First-principles data

| compound | space group | system | method | remark | result |
|---|---|---|---|---|---|
| OH-terminated amorphous Al2O3 (7.2 OH nm⁻²) | - | reaction Ru(chd)(CO)3 → Ru(chd)(CO)2* + CO (Ru(chd)(CO)3 = tricarbonyl(1,3-cyclohexadiene)ruthenium), 1.11 nm² cell | optB88-vdW//r2SCAN+rVV10 | not checked against measurements; one patch of a glass that a learned potential made; other bonds change too; the slab has a lower form | reaction energy (from the separated reactants to the adsorbed products) -0.12 eV; reaction energy (from the separated reactants to the separated products) 0.18 eV; desorption energy of the gaseous product 0.30 eV |
| FSG (SiOF) with 7 at.% F (modeled as Si36F8O68) | - | one triplet O2 molecule | PBE0-D3(BJ) on r2SCAN+rVV10 geometries | not checked against measurements; the glass is a bond-switching model; the search can miss sites where the gas takes an electron or reacts; in some cells the top is approximate, as no saddle converged | barrier to permeation (highest point of the easiest path through the glass, relative to the free gas, median over 5 cells) 0.48 eV; barrier to diffusion (highest point of the easiest path through the glass, relative to the lowest site, median over 5 cells) 0.69 eV |
| Sn-substituted perovskite SrTiO3 (2 Sn on Ti sites per 8 formula units) | - | one quasi-random cell, stress-free, space group Cmc21, pseudocubic axes a ≤ b ≤ c | LDA | the same calculation in PBEsol on the r2SCAN+rVV10 structure missed its lab check | optical permittivity along a 5.58; optical permittivity along b 5.58; optical permittivity along c 5.58 |
| clean (10-10) surface of AlN | - | Cl atom (bonded to Al of the surface) of the adsorbed product of the step MoO2Cl2 → MoO2Cl* + Cl*, coverage 1.08 per nm² | HSE06 ΔSCF on r2SCAN+rVV10 geometries | not checked against measurements; the product may have lower forms | core-level Cl 2p3/2 binding-energy shift (relative to Cl bonded to Mo in gaseous MoO2Cl2) -3.04 eV |
| amorphous 2:3:1 indium-gallium-zinc oxide | - | 12 O atoms (those within 4 Å of the defect) at an O vacancy (charge 0; the missing O was bonded to 2 In, 1 Ga and 1 Zn; nearest metals Ga at 1.6 Å, In at 1.7 Å, Zn at 2.1 Å, In at 2.5 Å and In at 3.5 Å) | r²SCAN | not checked against measurements; a learned potential made the glass | mean initial-state O 1s binding-energy shift (relative to the same atoms without the defect) 0.04 eV |
| second transition state in the aqueous cleavage of the Ge-Ge bond of Ge(GeH3)(OH)2-GeH3 (a cluster model of germanium) by NH2O⁻ | - | 3 further explicit waters, etchant at 1 mol/L, associative path; at this point: Ge-Ge breaks | ωB97M-V/SMD//B3LYP-D4 | - | Ge-Ge Wiberg bond order (bond to the leaving group) 0.17; intrinsic atomic orbital charge on the central Ge 1.28 e; intrinsic atomic orbital charge on the leaving Ge -0.38 e |
| H-terminated Si(100)-(2×1) (one H per dimer atom) | - | gain peak (mostly the scissor of CH2 bonded to C and Si) in the infrared difference spectrum (after less before, reacting groups only, field normal to the surface, 20 cm-1 line width) of the step Si-H* + Si(nPr)Cl3 → Si-Si(nPr)Cl2* + HCl, 1.2 nm² cell | r2SCAN+rVV10 | the product may have lower forms | harmonic wavenumber 1415 cm-1 |
| TiSi2 | Fddd | H migration by the interstitial mechanism, with a the shortest axis and c the longest | r2SCAN+rVV10 on rescaled r2SCAN geometries | not checked against measurements | migration barrier for diffusion within the (001) plane (without zero-point energy) 0.39 eV; migration barrier for diffusion within the (001) plane (with zero-point energy from r2SCAN) 0.37 eV |